## Ag2MgInSe4 [I-4]
r2SCAN+rVV10 results
mean Bader basin volume (Ag): 23.1 Å³
mean Bader basin volume (Mg): 6.9 Å³
mean Bader basin volume (In): 21.1 Å³
mean Bader basin volume (Se): 34.9 Å³

## Li2PaTaO6 [P2_1/c]
DFT-r2SCAN results
electrons per atom (filled shells, Pa 6d): 1.6
band centre from the valence band top (filled shells, Pa 6d): -3.07 eV
electrons per atom (filled shells, Pa 5f): 1.5
band centre from the valence band top (filled shells, Pa 5f): -1.67 eV
electrons per atom (filled shells, Ta 5d): 2.3
band centre from the valence band top (filled shells, Ta 5d): -3.44 eV